First-principles data

According to GGA-PBEsol, orthorhombic intermetallic RhNiAl2 [Pmma, #51] has a ρ(300 K) of 10 μΩ-cm.
At the r2SCAN meta-GGA level, trigonal intermetallic V2Re [P-3m1, #164] shows a ρ(300 K) of 6 μΩ-cm.
According to GGA-PBEsol, cubic intermetallic TiCuZnAl [F-43m, #216] (remark: doubtful: two programs disagree under PBEsol) has a ρ(300 K) of 23 μΩ-cm.
At the GGA-PBEsol level, CaLaAuIn [F-43m] shows a ρ(300 K) of 52 μΩ-cm.